We ran DFT (LDA) on a (001) slab of aluminum tantalate (t ≈ 10 Å, outermost O atoms replaced with Se) and found that its electron affinity χ is 5.12 eV.

We ran DFT (PBE) on 3R-copper indium oxide(11-20) (6.7 Å thick film) and found that its electron affinity χ is 4.45 eV.

When rh-indium oxide(0001) (7.4 Å thick film) is calculated with PBE+D3(BJ), the electron affinity χ is 4.83 eV. As measured, In2O3 (Ia-3) has an electron affinity of 4.3 eV.

When a 2D sheet of Hf3Se5S [P31m] (1 monolayer) is calculated with rSCAN, the electron affinity χ is 4.99 eV.

We ran DFT (PBE) on double perovskite strontium zinc tungstate(010) [P21/c] (11.2 Å thick film) and found that its electron affinity χ is 3.80 eV.

We ran DFT (PBEsol) on GaAgCaSb2(11-20) [P3m1] (9.1 Å thick film) and found that its electron affinity χ is 3.87 eV.

When AlGa2In2P5(010) [Cm] (6.0 Å thick film) is calculated with DFT (r2SCAN), the electron affinity χ is 4.77 eV.

We ran DFT (r2SCAN) on GeSi2(010) [Imm2] (11.7-Å-thick slab passivated with hydrogen) and found that its electron affinity χ is 3.50 eV.